Computed values

According to r2SCAN, K_Ta in tantalum(V) nitride (Ta3N5) in Cmcm (on the 8f site with 6 N neighbours at a mean 2.09 Å) has a distance between K and its nearest neighbor N in the +4 charge state of 2.53 Å, a Δr(K) from the lattice site, q = +4 of 1.65 Å, a distance between K and its nearest neighbor N in the +3 charge state of 2.43 Å, a Δr(K) from the lattice site, q = +3 of 2.20 Å, a distance between K and its nearest neighbor N in the +2 charge state of 2.43 Å and a Δr(K) from the lattice site, q = +2 of 2.16 Å.

At the DD-RSH-CAM level, K on Al's site in Al7BN8 in Cm (an ordered alloy, on the 4b site with 4 N neighbours at a mean 1.90 Å) shows a distance between K and its nearest neighbor N in the +4 charge state of 2.43 Å, a Δr(K) from the lattice site, q = +4 of 1.84 Å, a distance between K and its nearest neighbor N in the +2 charge state of 2.22 Å, a Δr(K) from the lattice site, q = +2 of 0.98 Å, a distance between K and its nearest neighbor N in the -1 charge state of 2.28 Å and a Δr(K) from the lattice site, q = -1 of 0.36 Å.